First-principles data

When phosphorus substituting for arsenic in lautite (CuAsS) (dopant: P, 25%) is calculated with DFT-r2SCAN, the electronic DOS in a window of about ±0.4 eV centered on the Fermi energy is 0.078 states/eV per atom. We ran DFT-PBEsol on intermetallic Ir$_3$NiPt$_2$Cu$_3$ in P31m, #157 and found that its electronic DOS in a window of about ±0.4 eV centered on the Fermi energy is 1.185 states/eV per atom, its spin polarisation near the Fermi level is -2.91 % and its maximum site-projected spin moment is 0.272 Bohr magnetons. We ran rVV10 on nitrogen substituting for sulfur (site 5 of 6) in SnNbS$_3$Se in Cm, #8 (1/18 substitution) and found that its electronic DOS in a window of about ±0.4 eV centered on the Fermi energy is 0.245 states/eV per atom. When Ga$_6$N$_3$P$_2$As in P1, #1 is calculated with PBEsol+D3(BJ), the electronic DOS in a window of about ±0.4 eV centered on the Fermi energy is 0.051 states/eV per atom. When fcc iridium is calculated with WC, the electronic DOS in a window of about ±0.4 eV centered on the Fermi energy is 0.857 states/eV per atom. We ran optB88-vdW on magnesium substituting for zinc (next to 5 Pt and 1 Zn) in platinum zinc germanide (Pt$_3$Zn$_3$Ge$_2$) in Pm, #6 (dopant: Mg, 16.7%) and found that its electronic DOS in a window of about ±0.4 eV centered on the Fermi energy is 0.318 states/eV per atom. We ran PBE+D3(BJ) on phosphorus substituting for sulfur (site 4 of 4) in ReMoS$_2$Se$_2$ in P1, #1 (1/8 substitution) and found that its electronic DOS in a window of about ±0.4 eV centered on the Fermi energy is 0.333 states/eV per atom. When Au substituting for Ni (16-fold site) in AuBe5-type ZrNi5 in F-43m (1 in 20) is calculated with PW91 (remark: doubtful), the electronic DOS in a window of about ±0.4 eV centered on the Fermi energy is 0.987 states/eV per atom. When indium substituting for aluminum in titanium aluminum nitride (Ti$_2$AlN) in P6$_3$/mmc, #194 (1/8 substitution) is calculated with DFT-r2SCAN, the electronic DOS in a window of about ±0.4 eV centered on the Fermi energy is 0.432 states/eV per atom. We ran DFT-PBEsol on aluminum substituting for silicon in FeB-type lanthanum monosilicide in Pnma, #62 (1/16 substitution) and found that its electronic DOS in a window of about ±0.4 eV centered on the Fermi energy is 0.828 states/eV per atom. When SnSi2CGe2 in Cm is calculated with rSCAN, the electronic DOS in a window of about ±0.4 eV centered on the Fermi energy is 0.129 states/eV per atom. When bromine substituting for sulfur (site 2 of 4) in MoW$_3$S$_4$Te$_4$ in Pm, #6 (1/8 substitution) is calculated with r2SCAN+D3(BJ), the electronic DOS in a window of about ±0.4 eV centered on the Fermi energy is 0.263 states/eV per atom. When Ir substituting for Rh in B2 YRh in Pm-3m (6.25% Ir) is calculated with DFT-PBE (remark: doubtful: the k-mesh, or the interpolation on it, may be too coarse), the electronic DOS in a window of about ±0.4 eV centered on the Fermi energy is 0.445 states/eV per atom. We ran DFT-PBEsol on a neutral cobalt vacancy (next to 8 Fe, 3 Ni and 1 Pd) in intermetallic Fe$_6$Co$_3$PdNi$_2$ in Cmmm, #65 (24 atoms per supercell) and found that its electronic DOS in a window of about ±0.4 eV centered on the Fermi energy is 1.037 states/eV per atom, its spin polarisation near the Fermi level is -40.96 %, its total magnetic moment per cell is 42.28 Bohr magnetons and its maximum site-projected spin moment is 2.681 Bohr magnetons. When sulfur substituting for tellurium in marcasite iron ditelluride in Pnnm, #58 (1/16 substitution) is calculated with rSCAN, the electronic DOS in a window of about ±0.4 eV centered on the Fermi energy is 0.139 states/eV per atom. When epsilon-Fe2N-type tungsten semicarbide is calculated with DFT (LDA), the electronic DOS in a window of about ±0.4 eV centered on the Fermi energy is 0.564 states/eV per atom. We ran DFT (LDA) on fluorine substituting for oxygen (site 3 of 3) in ruthenium iridium oxide (RuIr$_3$O$_8$) in Cmmm, #65 (dopant: F, 12.5%) and found that its electronic DOS in a window of about ±0.4 eV centered on the Fermi energy is 0.498 states/eV per atom. When a neutral germanium vacancy (next to 3 C) in Ge$_3$C in P6$_3$mc, #186 (32 atoms per supercell) is calculated with GFN1-xTB (tight binding), the electronic DOS in a window of about ±0.4 eV centered on the Fermi energy is 0.180 states/eV per atom. We ran vdW-DF-cx on phosphorus substituting for nitrogen in a sheet of Y$_2$BNBr$_2$ (1/4 substitution) and found that its electronic DOS in a window of about ±0.4 eV centered on the Fermi energy is 0.216 states/eV per atom. We ran DFT-PBE on indium substituting for iridium (site 2 of 2) in rhodium iridium oxide (RhIr$_3$O$_8$) in Cmmm, #65 (1/6 substitution) and found that its electronic DOS in a window of about ±0.4 eV centered on the Fermi energy is 0.485 states/eV per atom. When platinum molybdenum telluride (PtMo$_3$Te$_8$) in Pmm2, #25 is calculated with rVV10, the electronic DOS in a window of about ±0.4 eV centered on the Fermi energy is 0.395 states/eV per atom. We ran DFT-r2SCAN on a neutral aluminum-on-copper antisite in intermetallic AlCu in R$\bar{3}$m, #166 (32 atoms per supercell) and found that its electronic DOS in a window of about ±0.4 eV centered on the Fermi energy is 0.299 states/eV per atom. We ran DFT-PBE on scandium substituting for magnesium in η-Zn$_2$Mg (1/12 substitution) and found that its electronic DOS in a window of about ±0.4 eV centered on the Fermi energy is 0.256 states/eV per atom. When O substituting for N in Ti2CN in R-3m (14.3% O) is calculated with DFT-PBE, the electronic DOS in a window of about ±0.4 eV centered on the Fermi energy is 0.337 states/eV per atom.